| Formula | System | Theory | Remark | Thermochemical threshold energy at 0 K [eV] |
|---|---|---|---|---|
| gas-phase ion-pair formation e⁻ + As(OEt)2 → As(OEt)⁻ + OEt⁺ (rearranged) + e⁻ | - | CCSD(T)//ωB97X-D3(BJ) | not checked against measurements | 8.51 |
| gas-phase electron-impact dissociative ionization e + SiHBrI → SiHI⁺ + Br + 2e | - | ωB97M-V//ωB97X-D3(BJ) | not checked against measurements | 11.28 |
| dissociative electron attachment to gas-phase PdO producing Pd⁻ and O | - | ωB97M-V//ωB97X-D3(BJ) | not checked against measurements | 1.95 |
| the gas-phase dissociative electron attachment e⁻ + WCl5(OEt) → WCl4(OEt)⁻ + Cl | - | ωB97M-V//ωB97X-D3(BJ) | not checked against measurements; far from the other functionals | -0.89 |
| gas-phase dissociative ionization e⁻ + MoMeCl5 → MoCl5 + CH3⁺ + 2 e⁻ | - | r2SCAN-D4//ωB97X-D3(BJ) | not checked against measurements | 10.59 |
| gas-phase dissociative electron attachment e⁻ + PEt → P + C2H5⁻ | - | PBE0-D3(BJ)//ωB97X-D3(BJ) | not checked against measurements | 3.04 |
| gas-phase dissociative ionization e⁻ + ZrCl3(OPh) → ZrCl3 + OPh⁺ + 2 e⁻ | - | r2SCAN-D4//ωB97X-D3(BJ) | not checked against measurements | 12.86 |
| gas-phase dissociative ionization e⁻ + MgCpBr → MgCp + Br⁺ + 2 e⁻ | - | ωB97M-V//ωB97X-D3(BJ) | not checked against measurements | 16.01 |
| gas-phase dissociative ionization e⁻ + Se(vinyl)Cl → Se(vinyl)⁺ (rearranged) + Cl + 2 e⁻ | - | r2SCAN-D4//ωB97X-D3(BJ) | not checked against measurements; a ground state's spin is unsure | 11.03 |
| gas-phase ion-pair formation e⁻ + Ir(hfac)(CO)2 → Ir(CO)2⁺ + hfac⁻ + e⁻ | hfac: hexafluoroacetylacetonato | B2GP-PLYP-D3(BJ)//ωB97X-D3(BJ) | not checked against measurements; a ground state's spin is unsure | 9.34 |
| the gas-phase dissociative ionization e⁻ + Mn(CO)4 → Mn(CO)3 + CO⁺ + 2 e⁻ | - | PBE0-D3(BJ)//ωB97X-D3(BJ) | not checked against measurements; the double hybrid and the other functionals disagree; a ground state's spin is unsure | 15.26 |
| gas-phase dissociative electron attachment e⁻ + Mo(EtCp)(CO)(NO) → Mo(EtCp)(CO)⁻ + NO | - | r2SCAN-D4//ωB97X-D3(BJ) | not checked against measurements; a ground state's spin is unsure | 2.84 |
| dissociative ionization of gaseous RuI3 into RuI2 + I⁺ + 2 e⁻ by electron impact | - | B2GP-PLYP-D3(BJ)//ωB97X-D3(BJ) | not checked against measurements; includes a large, rough spin-orbit shift | 12.11 |
| dissociative ionization of gaseous RuOCl into RuO + Cl⁺ + 2 e⁻ by electron impact | - | B2GP-PLYP-D3(BJ)//ωB97X-D3(BJ) | not checked against measurements; a ground state's spin is unsure | 16.47 |
| the gas-phase dissociative electron attachment e⁻ + GeCl2(SMe2) → GeCl(SMe2) + Cl⁻ | - | B2GP-PLYP-D3(BJ)//ωB97X-D3(BJ) | not checked against measurements | 0.49 |
| dissociative electron attachment to gas-phase NiPr producing CH3CHN⁻ and CH3 | parent molecule: isopropylnitrene | B2GP-PLYP-D3(BJ)//ωB97X-D3(BJ) | not checked against measurements | 0.20 |
| gas-phase dissociative electron attachment e⁻ + SiEt2 → SiEt⁻ + C2H5 | - | r2SCAN-D4//ωB97X-D3(BJ) | not checked against measurements | 1.63 |
| gas-phase electron-impact dissociative ionization e + TeHI → TeH⁺ + I + 2e | - | CCSD(T)//ωB97X-D3(BJ) | not checked against measurements | 10.51 |
| the gas-phase dissociative ionization e⁻ + PtCl2(CO)2 → PtCl(CO)2 + Cl⁺ + 2 e⁻ | - | PBE0-D3(BJ)//ωB97X-D3(BJ) | not checked against measurements | 16.30 |
| the gas-phase ion-pair formation e⁻ + Sn(OH)(acac) → Sn(OH)⁺ + acac⁻ + e⁻ | acac: acetylacetonato | ωB97M-V//ωB97X-D3(BJ) | not checked against measurements | 7.88 |
| the gas-phase dissociative ionization e⁻ + CHF2CH2 → C2H3F⁺ + F + 2 e⁻ | parent molecule: 2,2-difluoroethyl radical | ωB97M-V//ωB97X-D3(BJ) | not checked against measurements | 12.36 |
| gas-phase dissociative ionization e⁻ + BMe2(OCH2CF3) → BMe(OCH2CF3) + CH3⁺ + 2 e⁻ | - | r2SCAN-D4//ωB97X-D3(BJ) | not checked against measurements | 14.24 |
| dipolar dissociation (DD) channel e⁻ + MoCl4I → Cl⁻ + [MoCl3I]⁺ + e⁻ (gas phase) | - | r2SCAN-D4//ωB97X-D3(BJ) | not checked against measurements | 6.86 |
| gas-phase ion-pair formation e⁻ + 1,2,4,5-C6H2F4 → C6H2F3⁺ (SMILES Fc1[c]cc(F)c(F)c1) + F⁻ + e⁻ | parent molecule: 1,2,4,5-tetrafluorobenzene | ωB97M-V//ωB97X-D3(BJ) | not checked against measurements | 11.23 |
| electron-induced ion-pair dissociation of gaseous C3F6 into CF3⁺ and C2F3⁻ | parent molecule: hexafluoropropene | CCSD(T)//ωB97X-D3(BJ) | not checked against measurements | 11.37 |
| gas-phase electron-impact dissociative ionization e + CF3CH2CH3 → CF3CH2CH2⁺ + H + 2e | parent molecule: 1,1,1-trifluoropropane | CCSD(T)//ωB97X-D3(BJ) | - | 13.15 |
| e + Sn(GeH3)Cl3 → GeH3 + SnCl3+ + 2e (dissociative ionization, gas phase) | - | ωB97M-V//ωB97X-D3(BJ) | not checked against measurements | 11.29 |
| the gas-phase dissociative ionization e⁻ + PbCl4 → PbCl3⁺ + Cl + 2 e⁻ | - | r2SCAN-D4//ωB97X-D3(BJ) | not checked against measurements | 11.82 |
| the gas-phase dissociative electron attachment e⁻ + Ru(O)H → RuH + O⁻ | - | ωB97M-V//ωB97X-D3(BJ) | not checked against measurements; unsure, as CCSD(T) disagrees | 3.24 |
| H⁺ + Se + 2e⁻ channel in the electron ionization of gas-phase SeH | - | PBE0-D3(BJ)//ωB97X-D3(BJ) | not checked against measurements | 16.81 |
| dipolar dissociation (DD) channel e⁻ + BBrI2 → Br⁻ + [BI2]⁺ + e⁻ (gas phase) | - | CCSD(T)//ωB97X-D3(BJ) | not checked against measurements | 7.62 |
| gas-phase dissociative electron attachment e⁻ + ZnMe(GeH3) → Zn(GeH3) + CH3⁻ | - | PBE0-D3(BJ)//ωB97X-D3(BJ) | not checked against measurements | 2.96 |